DFT results

With SevenNet-l3i5 (machine-learned potential), we obtain for the chromium molybdenum carbide CrMo2C2 (R-3m, #166) a lowest optical phonon at the zone centre (negative if imaginary) of 114.3 cm⁻¹.

Calculations on MnFe3Ni8 intermetallic (Fmmm, #69) with MACE-MPA-0 (machine-learned potential) yield a lowest optical phonon at the zone centre (negative if imaginary) of 102.7 cm⁻¹.